Computed values

Compound	Symmetry	Theory	Remark	Formation energy [eV/atom]
AlIn<sub>2</sub>As<sub>3</sub>	P3m1, trigonal	PBEsol	-	-0.25
Pd<sub>2</sub>W<sub>3</sub>Si<sub>4</sub>	C2/m, monoclinic	PBEsol	-	-0.09
PtFe<sub>2</sub>MnB<sub>2</sub>	Cmm2, orthorhombic	PBEsol	-	-0.20
NbTa<sub>2</sub>CN<sub>2</sub>	Pm, monoclinic	RPBE	doubtful: it includes the strain energy of another functional's geometry	-0.93